Calculated properties

Q: What does mBEEF give for the (100) facet of tetragonal ordered PbSe0.4Te0.6 (space group I4/mmm, tetragonal) (8.9 Å film)?
A: The electron affinity χ is 3.92 eV.

Q: What does r²SCAN+D4 give for the (010) facet of monoclinic ordered In0.25Al0.75P (space group Cm, monoclinic) (3.9 Å film)?
A: The electron affinity χ is 3.61 eV.

Q: What does HSE give for the (100) facet of tetragonal indium(III) phosphate (InPO4) (space group I-4, tetragonal) (5.2 Å film)?
A: The electron affinity χ is 4.55 eV.

Task: estimate the HLE17 result for a nanosheet of monoclinic ZrSn3S7Se (space group Pm, monoclinic) (1 layer).
Answer: electron affinity χ 7.05 eV

Q: What does HSE give for the (001) facet of foordite tin niobate (5.6 Å film) (remark: doubtful: the cells may differ in a second way, such as a distortion that only some of them made, so their differences needn't come from the stated change)?
A: The electron affinity χ is 3.53 eV.

Q: What does GGA-PBEsol give for the (001) surface of KHSe3 (space group P-1) (18.9 Å film)?
A: The electron affinity χ is 3.96 eV.

Task: estimate the HSE result for the (10-11) facet of trigonal Ba2SeH2 (space group P-3m1, trigonal) (13.9 Å film).
Answer: electron affinity χ 0.69 eV

Q: What does r²SCAN-L give for the (11-20) facet of trigonal CsNaCd2Sb2 (space group P-3m1, trigonal) (9.7 Å film)?
A: The electron affinity χ is 2.71 eV.

Q: What does r²SCAN+D3(BJ)-ATM give for the (010) facet of orthorhombic Cd2ZnSe3 (space group Imm2, orthorhombic) (18.9 Å film)?
A: The electron affinity χ is 4.33 eV.

Q: What does mBEEF give for the (010) surface of BaWN3 (space group C2/m) (7.7 Å film)?
A: The electron affinity χ is 1.85 eV.

Task: estimate the SOGGA result for the (100) facet of monoclinic sodium cyanamide (Na2CN2) (space group C2/m, monoclinic) (11.8 Å film).
Answer: electron affinity χ 1.66 eV

Q: What does HISS give for the (010) facet of monoclinic In5NP3As (space group Cm, monoclinic) (4.0 Å film)?
A: The electron affinity χ is 3.43 eV.

Q: What does HISS give for the (110) facet of orthorhombic CaPtAs (space group Pmc21, orthorhombic) (11.7 Å film)?
A: The electron affinity χ is 3.50 eV.

Task: estimate the rev-vdW-DF2 result for a nanosheet of hexagonal LaFI2 (space group P63/mmc, hexagonal) (4 layers).
Answer: electron affinity χ 4.01 eV

Task: estimate the TASK result for a sheet of Ga2TeSe (space group Pnma) (1 layer).
Answer: electron affinity χ 3.11 eV

Q: What does r²SCAN give for the (110) facet of cubic K2NaIrH6 (space group Fm-3m, cubic) (11.3 Å film)?
A: The electron affinity χ is 1.80 eV.